Computed values

IrNiCu2 in P4mm, (110) surface, 5.5 Å film / PBEsol / E_surf 2.5 J m⁻²
Y6As5Bi in C2/m / r²SCAN / D(E) averaged from about 0.4 eV below to about 0.4 eV above EF 0.104 states/eV per atom